{"formula": "Ta₂C", "sg": "P3̄m1, trigonal", "case": "Os in solid solution, chemical potentials bounded by the elemental phases or spontaneous vacancy formation, competing compounds not considered", "xc": "r2SCAN meta-GGA", "remark": "this method missed its lab check", "activation energy for Ta-vacancy-mediated diffusion at equilibrium under Ta-rich conditions, referenced to the most stable site [eV]": 8.40, "Q (V_Ta mechanism, equilibrium, C-rich, from the most stable site) [eV]": 7.30}
{"formula": "TaSi2", "sg": "P6222", "case": "dissolved Zr, rich limits set by the pure elements or spontaneous vacancies, ignoring other compounds", "xc": "RPBE on r2SCAN geometries", "remark": "the same calculation in r2SCAN missed its lab check; this route is in doubt", "activation energy for Ta-vacancy-mediated diffusion at equilibrium under Ta-rich conditions, referenced to the most stable site [eV]": 8.27, "Q (V_Ta mechanism, equilibrium, Si-rich, from the most stable site) [eV]": 6.93}